Computed values

compound; space group; theory; total magnetic moment per atom [μ_B/atom]
orthorhombic In2O2(CO3); #62; hybrid DFT (HSE06); 0.00
orthorhombic RaBe2S3; #63; DFT (r2SCAN); 0.00
Ni3CdH; Pm-3m; DFT (r2SCAN); 0.15
PbMgTa2O6; R3; DFT (PBEsol); 0.00
RbAgTa2O6; R3m; DFT (r2SCAN); 0.00
orthorhombic TaPd2; #71; DFT (r2SCAN); 0.00
rhombohedral CoMnF4; #166; r²SCAN+U; 0.33
Rb2OTe; Cmc21; DFT (r2SCAN); 0.00